Crystal & Case & Theory & Remark & ¹¹⁵In isotropic hyperfine constant [MHz] & Axial hyperfine parameter b for indium-115 (with A∥ = a + 2b) [MHz] \\
\hline
c-indium oxide & O-site C next to In-site Sn, charge 0, spin 1/2, on the In site with 6 O at a mean 2.18 Å, about C1 symmetry, nucleus: In with 5 O at 2.14 to 2.43 Å and 1 C at 2.18 Å, 2.18 Å from the atom with the most spin & DD-PBE0 on HSE06 geometries & the isotropic part lacks core polarization & -225 & 4.40 \\